Simulation summary

* SrCu₂Se₂ [I4/mmm], lattice fixed to that of SrCu₂S₂: HSE06 ⟨dNN⟩ 2.581 Å, mean distance between the selenium site and the 4 closest atoms 2.445 Å
* GaAsS₄ [I4̄], lattice fixed to that of InAsS₄: r2SCAN ⟨dNN⟩ 2.213 Å, mean distance between the gallium site and the 4 closest atoms 2.306 Å